Computed values

Within BLYP, CaRhSi (P4/nmm) is found to have a min. optical phonon freq. at Γ (imag. as negative) of 140.3 cm^-1.